First-principles data

At the r2SCAN molecular dynamics level, the recoil ejection of SiF(OH) from the surface of a-SiO2 with free OH (reconstructed) + 0.7 HF nm⁻² (centre-of-mass kick of 18.65 eV on SiF(OH) along the outward normal, anchored by 2 Si-O bonds, Si 1.39 Å under the highest atom, 1.45 nm² cell, 0 K, one trajectory, fragment defined as the kicked atoms plus attached ligands, excluding any that came off) (remark: a learned potential made the glass) shows a force pulling the departing fragment back (at 7.19 fs) of 7.58 eV/Å, a force pulling the departing fragment back (at 15.5 fs) of 9.12 eV/Å, a force pulling the departing fragment back (at 23.93 fs) of 8.89 eV/Å, a force pulling the departing fragment back (at 36.54 fs) of 8.51 eV/Å, a force pulling the departing fragment back (at 61.71 fs) of -0.21 eV/Å and a force pulling the departing fragment back (at 103.71 fs) of 0.86 eV/Å.